Computed values

SnGeSeTe in Pmc21, -2% biaxial strain in the (100) plane by DFT (LDA) → energy relative to the unstrained structure 4.171 meV/atom, mean biaxial stress (tension positive) -1.341 GPa